Computed values

## gaseous GaCl3(C2H4)
PBE0-D3(BJ) results
Ga-Cl internuclear separation (center-ligand): 2.133 angstrom
Ga-C internuclear separation (center-ligand): 2.570 angstrom
intrinsic atomic orbital charge on the central Ga: 0.79 e
net Bader charge on the Ga center: 1.61 e

## anatase TiO2, Bi at the Ti position
DFT-HSE06 results
d_NN(Bi–O) at q = +1: 2.04 angstrom
off-center displacement of Bi (charge state +1): 0.00 angstrom
d_NN(Bi–O) at q = -1: 2.17 angstrom
off-center displacement of Bi (charge state -1): 0.00 angstrom